r2SCAN meta-GGA gives an O vacancy–H complex near the amorphous Al2O3/bixbyite In2O3(001) interface (0.0 Å into the amorphous Al2O3 from interface 2) (remark: one site in one model; includes a wider rearrangement of the stack; a lower structure may be missing; the passivant doesn't stay bonded at the defect; not checked against measurements) a binding energy (positive if bound) relative to interstitial H 4.9 Å into the amorphous Al2O3 (Fermi level at the VBM of bixbyite In2O3) of 0.08 eV and a binding energy (positive if bound) relative to interstitial H 4.9 Å into the amorphous Al2O3 (Fermi level at mid-gap of bixbyite In2O3) of 0.08 eV.

harmonic transition-state theory on optB88-vdW//rev-vdW-DF2 gives the reaction Al(CH3CH(CH2)CH3)3* → Al(CH3CH(CH2)CH3)2* + CH3CH(CH2)CH3* on Al/Ni-terminated NiAl(110) precovered with 1.2 iPr-amd per nm² (1.64 nm² cell, iPr-amd: N,N'-diisopropylacetamidinate) (remark: the same calculation in rev-vdW-DF2 missed its lab check on clean surfaces' barriers; getting through the layer probably has a higher barrier; may be too fast, as any rise to the separated fragments isn't counted) a common logarithm of the reaction probability per surface collision from the gas phase at 300 °C, layer blocking not included of -3.5.

ωB97X-D3(BJ) gives the transition state of the gas-phase ligand exchange MoO2I2 + Al(N(CH3)2)3 → MoO2(N(CH3)2)I + Al(N(CH3)2)2I (singlet path, step 1 of 2) an Al–I distance (bond formed in the reaction) of 3.55 angstrom and a Mayer bond order of the Al–I bond formed in the reaction of 0.04.

RPBE + transition-state theory with a kT/h prefactor gives a Si dangling bond (backed by three O) near the interface of SiO2 on Si0.75Ge0.25(110) strained to Si (4.3 Å into the amorphous SiO2 from interface 2, total charge 0, reaction: Si• + H2S → Si-SH + H) (remark: one path at one site in one model; the bonds that change differ from those named; an end point may not be fully relaxed; may include a change elsewhere in the stack; only one step of a longer route, starting from an intermediate; not checked against measurements) a base-10 logarithm of the reverse rate constant (s⁻¹) including zero-point energy at 125 °C of 9.4 and a base-10 logarithm of the reverse rate constant (s⁻¹) including zero-point energy at 400 °C of 11.1.

ωB97M-V//ωB97X-D3(BJ) gives the gas-phase dissociative electron attachment e⁻ + Fe(CO)3(PF3) → Fe(CO)3 + PF3⁻ (remark: not checked against measurements; a ground state's spin is unsure) a 0 K thermochemical threshold energy of 1.65 eV.

LAK on r2SCAN geometries predicts that P6_3mc InN with a substitutional C_In concentration of 8.9×10²⁰ cm⁻³ (2.78% of In sites) (periodic array of neutral dopants, at the undoped r2SCAN lattice, site symmetry m, no spin-orbit coupling) (remark: the same calculation in HSE06 missed its lab check) has a Fermi level relative to the valence band maximum of 1.675 eV, a blue shift of the absorption edge of 1.483 eV, an optical effective mass of electrons m*_opt of 0.473 m0 and a ħω_p of 1.61 eV.

GGA-PBEsol predicts that diffusion of the Si self-interstitial along the (103)[010] symmetric tilt grain boundary in C11b WSi2 (remark: not checked against measurements) has a segregation energy referenced to the identical defect in bulk WSi2 (negative values favor segregation) of -1.19 eV.

r2SCAN+rVV10 gives a 4-atom Cu cluster on Si(100)-(2×1), with one H on each dimer atom (unreacted with the surface) (remark: this method missed its lab check; an atom lies within the surface; rests on an intact structure that is metastable against reacting with the surface; the flat form isn't level) a ΔE(upright or heaped − flat-lying) of 0.16 eV.

HSE06 on r2SCAN geometries gives an O atom (bonded to 3 Ga; 3.84 Å from the defect) at interstitial H (charge +1; as a hydroxyl; nearest metals In at 2.4 Å, Ga at 2.4 Å, Ga at 2.5 Å, In at 2.6 Å and In at 3.8 Å) in amorphous InGaO_x (In/Ga = 1/1) (remark: such values missed their lab check; a learned potential made the glass) a ¹⁷O quadrupolar coupling constant C_Q of 7.06 MHz.

DD-PBE0 on HSE06 geometries predicts that a Ca–Ti defect pair (Ca_Zr–Ti_Zr) in m-zirconium oxide (charge -1, spin 1/2, about C1 symmetry, nucleus: O with 3 Zr at 2.05 to 2.18 Å, 2.76 Å from the atom with the most spin) (remark: this charge is never the stable one) has a ¹⁷O isotropic hyperfine coupling constant of -2.41 MHz, an anisotropic ¹⁷O hyperfine coupling constant b (A∥ = a + 2b) of -3.09 MHz, a ¹⁷O quadrupole coupling constant of -0.61 MHz and an integrated spin magnetization in the atom's Voronoi volume of 0.017 electrons.

r2SCAN+rVV10 gives the reaction Cl(g) → Cl(surface) on tungsten (110) surface with a half-monolayer (2×1) oxygen overlayer in threefold hollow sites, after adsorption of 7.1 chlorine atoms per square nanometer (1.13 nm² cell) (remark: this method missed its lab check; a rebuilt layer, which a real surface needn't reach) a coverage-averaged reaction energy, 0 → this coverage of -3.50 eV.

r2SCAN meta-GGA gives Mg on B's site next to interstitial H in BN (space group F-43m) (charge 0, nearly C3v symmetry, atom: the defect's H, with 1 N as neighbours) a H···A distance (A = nearest acceptor faced by N–H, here N) of 1.71 angstrom, a donor–acceptor distance d(N···N) for the closest acceptor faced by N–H of 2.35 angstrom and a ∠N–H···N (nearest acceptor faced by N–H) of 118 deg.

rev-vdW-DF2 predicts that the band of the rock of CH3 bonded to N (mixed with the antisymmetric deformation of CH3 bonded to N; the highest in wavenumber of 3 such; 3 modes per cell) at the reacting site after the step O-H* + Hf(NMe2)4 → O-Hf(NMe2)3* + HNMe2 on Si0.5Ge0.5(100), dimers OH-terminated on Si and H-terminated on Ge, alternating sides along the row (1.2 nm² cell) (remark: one random arrangement of the alloy; the product may have lower forms) has an intensity-weighted average harmonic wavenumber of 1241 cm⁻¹.

r2SCAN+rVV10 gives one CO2 molecule in a-GeS2 (at one cell's lowest site, centred 1.25 Å from the nearest atom of the undisturbed glass, closest contact O to S 3.12 Å, at rest) (remark: a learned potential made the glass; a structure isn't fully relaxed) a harmonic vibrational frequency of the guest's 7th highest mode with the glass atoms frozen of 80 cm⁻¹, a harmonic vibrational frequency of the guest's 8th highest mode with the glass atoms frozen of 60 cm⁻¹ and a harmonic vibrational frequency of the guest's 9th highest mode with the glass atoms frozen of 40 cm⁻¹.

r2SCAN meta-GGA predicts that Ge at the Cu/TaN coincidence phase boundary, (111) plane of Cu against the N-terminated (0001) plane of WC-type TaN (one solute atom per 0.66 nm², matched at 4:3 surface cells, rotated by 30°, TaN strained by -0.6% and -0.6%) (remark: not checked against measurements; an idealized interface, with no sites tried inside the TaN; the fracture surfaces are metastable) has a free-surface segregation energy in copper, solute on the Cu fracture surface, referenced to a bulk substitutional site (negative if bound) of -0.82 eV.

rev-vdW-DF2 gives an atomic H adsorbate on the Al termination of RuAl(100) after preadsorption of CO to a surface density of 11.2 per nm² (1.07 nm² cell) (remark: an adsorbed state may be short-lived) a q_Bader(ads) of -0.37 e, an adsorption-induced work function change of -0.02 eV and a highest harmonic vibrational frequency of the adsorbate of 1669 cm⁻¹.

r2SCAN meta-GGA predicts that Sb impurity in TaN (tantalum(III) nitride) (space group P-6m2, no. 187) (rich limits set by the pure elements or spontaneous vacancies, ignoring other compounds) (remark: this method missed its lab check) has a Q (V_Ta mechanism, equilibrium, Ta-rich, from the most stable site) of 6.94 eV and an equilibrium activation energy for diffusion by the Ta vacancy mechanism, relative to its most stable site (N-rich limit) of 4.28 eV.

DD-r2SCAN gives Cr on Ti's site in tetragonal SrTiO3 (space group I4/mcm) (net spin 2 μB at charge 0 and 3 μB at charge -1) (remark: the carrier changes its orbital on the way; depends on the cell's size; may include a distortion of the host itself; from an extrapolated curve; such barriers missed their lab check, and real ones can be far lower) a ΔEb for hole capture, q = -1 (classical, from potential energy curves along the configuration coordinate) of 0.02 eV.

transition-state theory on r2SCAN+rVV10 predicts that the reaction Si-H + HCl → Si-Cl + H2 of one molecule with one Si-H bond in a-Si:H (10% H, H12Si108 cell) (at one 1.49 Å bond picked for a low transition state, with the attacked Si bonded to H at 1.49, Si at 2.40, Si at 2.44 and Si at 2.47 Å, and the leaving H to 1 Si) (remark: not checked against measurements; a learned potential made the glass; other bonds change too; the highest of 2 saddles; a higher saddle may lie on the way; no tunnelling or back reaction) has a log10 prefactor (s⁻¹, incl. ZPE term, 25 °C) of 12.5, a log10 of the first-order rate constant in s⁻¹ at 400 °C for a molecule adjacent to the bond of 4.6, a log10 prefactor (s⁻¹, incl. ZPE term, 400 °C) of 12.2, a log10 of the first-order rate constant in s⁻¹ at 900 °C for a molecule adjacent to the bond of 7.8 and a log10 prefactor (s⁻¹, incl. ZPE term, 900 °C) of 12.2.

optB88-vdW//rev-vdW-DF2 gives the elementary step CF3CCHC(CF3)O* → CF3CCHC(CF2)O* + F* on the Al/Cu-terminated θ-CuAl2(101) surface (remark: the same calculation in rev-vdW-DF2 missed its lab check) an activation energy from the adsorbed reactant of 0.15 eV.

r2SCAN meta-GGA predicts that a Zn atom (bonded to 5 O; 3.76 Å from the defect) at an O vacancy with one H 2.6 Å away (charge -1; as H on metal; the missing O was bonded to 4 Zn; the metals nearest to the vacant site are Zn at 1.5 Å, Zn at 1.6 Å, Zn at 1.8 Å, Zn at 2.1 Å and Zn at 3.5 Å) in amorphous GaZnO_x (Ga/Zn = 1/2) (remark: not checked against measurements; a learned potential made the glass; metals trap two of the electrons, and in HSE06 such forms are almost never as stable as charge +1; without the cell's charged background, about 0.2 eV higher per unit of positive charge; with the core hole its sign may differ) has an initial-state Zn 1s core-level binding energy shift relative to the Zn average in the defect-free film of -0.52 eV and an initial-state contribution to the Zn 1s binding energy shift, referenced to the same atom with no defect present of 0.06 eV.

rev-vdW-DF2 predicts that a layer of adsorbed NH on aluminum-terminated Ni2Al3 (10-11) (1.21 nm² cell) (remark: not checked against measurements) has a mean reaction energy per adsorbate for forming the adlayer from NH3(g) and H2(g), at 0.8 nm⁻² of -1.26 eV, a mean reaction energy per adsorbate for forming the adlayer from NH3(g) and H2(g), at 2.5 nm⁻² of -1.28 eV and a mean reaction energy per adsorbate for forming the adlayer from NH3(g) and H2(g), at 4.1 nm⁻² of -1.25 eV.

a mean-field microkinetic model on optB88-vdW//rev-vdW-DF2 (worse than guessing on published processes) predicts that thermal ALD of TiSi2 on Si/Ti-terminated C54-TiSi2(131) (axes a < b < c) from TiBr4, then Si3H8 (doses: 10 Pa for 2 s then 100 Pa for 10 s, with 5 s purges) (remark: this model missed its lab check; some by-products' volatility is assumed; no growth of TiSi2; that may be false, as this functional puts deposition too far uphill) has a net Si GPC at 400 °C of 0.081 atoms/nm² and a net Ti GPC at 400 °C of 0.041 atoms/nm².

HSE06 hybrid DFT gives Cr substituting for Si in sinoite (disilicon dinitride oxide) (charge +1, spin 1/2, about C1 symmetry, nucleus: Cr with 1 O at 1.70 Å and 3 N at 1.75 to 1.77 Å, part of the defect and with the most spin) (remark: transition-metal guests' couplings missed their lab check; the orbital term is left out, and may be large) a ⁵³Cr hyperfine tensor eigenvalue with the smallest absolute value of -20.9 MHz, an intermediate-magnitude principal value of the ⁵³Cr hyperfine tensor of 21.9 MHz, a largest-magnitude principal value of the ⁵³Cr hyperfine tensor of 59.2 MHz and a core spin-polarisation contribution to the ⁵³Cr Fermi contact term of 61.2 MHz.

r2SCAN meta-GGA predicts that a B–C defect pair (B_Si–C_Si) in 3C-carborundum (3C polytype, charge +1, Cs symmetry, atom: the defect's B, with 3 C as neighbours) (remark: the structure may be metastable in r2SCAN) has a largest wavenumber from the one-atom partial Hessian (rest of the lattice frozen) of 753 cm⁻¹, an Einstein wavenumber along the intermediate principal axis (all other atoms fixed) of 747 cm⁻¹ and a lowest principal Einstein frequency of the atom with the rest of the lattice held fixed of 598 cm⁻¹.

HSE06 hybrid DFT predicts that Li on Ga's site next to N on O's site in β-Ga2O3 (space group C2/m) (charge 0, spin 1/2, on the O site with 3 Ga at a mean 1.91 Å and the Ga site with 6 O at a mean 2.00 Å, about C1 symmetry, nucleus: Ga with 4 O at 1.80 to 1.96 Å, 2.78 Å from the atom with the most spin) has an e²qQ/h for ⁶⁹Ga of 45.5 MHz, an asymmetry of the EFG tensor of 0.21, an integrated spin magnetization in the atom's Voronoi volume of 0.000 electrons, a local s-channel spin population (PAW-sphere projection) of -0.001 electrons, a p contribution to the site's PAW-sphere spin magnetisation of -0.001 electrons and a d-orbital spin population in the atom's PAW sphere of 0.001 electrons.

r2SCAN molecular dynamics predicts that one impact of a neutral 50 eV Ar atom on bare TiN(100) (incident at 75° from the normal, on a line that passes 1.24 Å from N at the top and 1.97 Å from Ti 0.2 Å below the top, slab at 0 K, depths below the host's highest atom, negative above it) (remark: one trajectory, not a mean) has an instantaneous depth of the bombarding particle 153.2 fs into the trajectory of -4.28 angstrom.

PBEsol on HSE06 geometries predicts that Ag on Al's site in wurtzite AlN (space group P63mc) (charge -1, spin 1/2, about C3v symmetry, nucleus: N with 3 Al at 1.86 to 1.87 Å and 1 Ag at 2.14 Å, with the most spin) has an isotropic part of the nitrogen-14 hyperfine tensor of 15.2 MHz, a ¹⁴N anisotropic hyperfine constant b (A∥ = a + 2b) of 15.3 MHz, a quadrupolar coupling constant CQ for nitrogen-14 of 3.06 MHz and an integrated spin magnetization in the atom's Voronoi volume of 0.311 electrons.

RPBE-D3//r2SCAN+rVV10 gives BF3/GaN(10-10), clean surface (coverage 1.01 per nm², intact) (remark: not checked against measurements; partly dissociated, with a bond stretched by over 18%) an adsorption energy E_ads (negative = exothermic) of -1.66 eV.

TASK on r2SCAN+rVV10 geometries gives (111)-oriented polar orthorhombic ZrO2 (space group Pca2_1) between short-circuited (0001)-oriented ruthenium electrodes (6 cation planes thick, hcp Ru strained to fit the film, abrupt single-domain model, polarization counted from cubic fluorite, with 1/2 O removed and 1/2 F added for each outermost cation at its top interface, polarized toward the top interface) (remark: not checked against measurements) an internal electric field along the film normal (positive along the polarization) of 1.1 MV/cm.

DD-RSH-CAM predicts that In on C's site in Si2CN4 (space group Aea2) (remark: a charge may not be stable; the carriers may be the host's own; this method missed its lab check) has a triple donor level (3+/2+) above Ev of 0.18 eV, a triple donor level (3+/2+) below Ec of 7.28 eV, a double acceptor level (-/2-) above Ev of 5.45 eV, a double acceptor level (-/2-) below Ec of 2.01 eV, a triple acceptor level (2-/3-) above Ev of 5.61 eV and a triple acceptor level (2-/3-) below Ec of 1.85 eV.

HSE06 ΔSCF on r2SCAN+rVV10 geometries predicts that an N atom (bonded to H and 2 C, and to Hf of the surface) of intact adsorbed HNEt2 on OH-terminated amorphous HfO2 (6.7 OH nm⁻²) (coverage 0.84 per nm²) (remark: not checked against measurements; one small patch, and a learned potential made the glass) has a core-level N 1s binding-energy shift (relative to N bonded to H and 2 C in gaseous HNEt2) of -0.07 eV.